Simulation summary

r2SCAN+rVV10 with independent particles and r2SCAN+rVV10's gap run on tetragonal BiOI, gap: own, wavelength: 450, thickness: 500 finished: IPA optical dielectric constant = 7.49